Simulation summary

[LDA] magnesium manganese germanide MgMnGe, (100) thin film, about 8 Å thick, with gallium in place of the outermost magnesium: mean density of states in a window of roughly ±0.2 eV centred on E_F = 0.539 states/eV per atom, spin polarization near the Fermi level = 12.36 %, max. atomic spin moment m_s = 3.446 μB
[AM05] TaNb₂Mn₃ intermetallic (P4/mmm), (110) surface, film thickness 8.6 Å: mean density of states in a window of roughly ±0.2 eV centred on E_F = 0.830 states/eV per atom, spin polarization near the Fermi level = -28.40 %, max. atomic spin moment m_s = 2.062 μB
[PBEsol] hafnium carbide Hf₃C₂ (R3̄m), (112̄0) surface, film thickness 9.8 Å: mean density of states in a window of roughly ±0.2 eV centred on E_F = 0.648 states/eV per atom
[WC] ScZrZn₃ intermetallic, (010) thin film, film thickness ~13 Å, plane indexed on the ordered lattice, Er replacing the outermost Sc atoms: mean density of states in a window of roughly ±0.2 eV centred on E_F = 3.997 states/eV per atom, spin polarization near the Fermi level = -80.20 %, max. atomic spin moment m_s = 2.348 μB
[r2SCAN] calcium tungsten nitride Ca₂W₂N₅ (C2/m), (001) surface, film thickness 11.4 Å: mean density of states in a window of roughly ±0.2 eV centred on E_F = 0.245 states/eV per atom
[HISS] Pt4Pd5Ge4 (I4/m), (101) surface, 7.4 Å film: mean density of states in a window of roughly ±0.2 eV centred on E_F = 0.296 states/eV per atom
[HSE06] Ti4Pd (I4/mmm): mean density of states in a window of roughly ±0.2 eV centred on E_F = 0.961 states/eV per atom
[r2SCAN] U₂Ir₂In intermetallic (P4/mbm): mean density of states in a window of roughly ±0.2 eV centred on E_F = 1.163 states/eV per atom, spin polarization near the Fermi level = 42.30 %, max. atomic spin moment m_s = 1.805 μB
[optPBE-vdW] ZrAuGa intermetallic (P6₃mc), (112̄0) surface, film thickness 4.4 Å (remark: doubtful): mean density of states in a window of roughly ±0.2 eV centred on E_F = 0.930 states/eV per atom
[HSE06] S1 Sc3 Se2 (001) surface (Immm), film thickness 17.1 Å: mean density of states in a window of roughly ±0.2 eV centred on E_F = 0.376 states/eV per atom
[PBEsol] Mg₃Zn₂Sn intermetallic (P4/mmm): mean density of states in a window of roughly ±0.2 eV centred on E_F = 0.381 states/eV per atom
[PBEsol] TiTaAlN (P-6m2), (11-20) surface, 6.0 Å film: mean density of states in a window of roughly ±0.2 eV centred on E_F = 0.623 states/eV per atom
[MVS] NbSiC2 (Pmn21), (100) surface, 7.9 Å film: mean density of states in a window of roughly ±0.2 eV centred on E_F = 0.342 states/eV per atom
[LDA] Ni3Sn2Sb (Cmcm), (100) surface, 5.9 Å film (remark: doubtful): mean density of states in a window of roughly ±0.2 eV centred on E_F = 0.494 states/eV per atom
[r2SCAN] Y₂HfGa₂ intermetallic, (100) thin film, film thickness ~14 Å, plane indexed on the ordered lattice, Al replacing the outermost Ga atoms: mean density of states in a window of roughly ±0.2 eV centred on E_F = 1.007 states/eV per atom
[PBEsol] Pt₄Pd₅Zn₄ intermetallic, (110) thin film, film thickness ~14 Å, plane indexed on the ordered lattice, Au replacing the outermost Pt atoms: mean density of states in a window of roughly ±0.2 eV centred on E_F = 0.518 states/eV per atom
[r2SCAN] RhAg₂Zn₅ intermetallic (I4/mmm), (100) surface, film thickness 3.9 Å (remark: doubtful): mean density of states in a window of roughly ±0.2 eV centred on E_F = 0.303 states/eV per atom
[vdW-DF] Hf₄CuZn intermetallic (P4/mmm), (110) surface, film thickness 6.7 Å: mean density of states in a window of roughly ±0.2 eV centred on E_F = 1.323 states/eV per atom
[AM05] Mg₄Pd₂Ag₃ intermetallic (P3̄m1), (101̄0) surface, film thickness 3.9 Å (remark: doubtful): mean density of states in a window of roughly ±0.2 eV centred on E_F = 0.292 states/eV per atom
[optB88-vdW] platinum tantalum selenide PtTa₂Se₆ (C2/m): mean density of states in a window of roughly ±0.2 eV centred on E_F = 0.163 states/eV per atom
[HSE06] Mg₃Pd₃Ga₂ intermetallic (Cmcm), (001) surface, film thickness 19.6 Å: mean density of states in a window of roughly ±0.2 eV centred on E_F = 0.281 states/eV per atom
[PBEsol] YSc₂Al intermetallic (P4mm), (110) surface, film thickness 9.4 Å: mean density of states in a window of roughly ±0.2 eV centred on E_F = 1.336 states/eV per atom
[HSE06] MgIr₈ intermetallic (I4/mmm), (110) surface, film thickness 11.5 Å: mean density of states in a window of roughly ±0.2 eV centred on E_F = 0.773 states/eV per atom
[r²SCAN+D3(BJ)-ATM+SOC] strontium gold silicide SrAu₃Si₂ (C2/m), (100) surface, film thickness 14.6 Å (remark: doubtful): mean density of states in a window of roughly ±0.2 eV centred on E_F = 0.262 states/eV per atom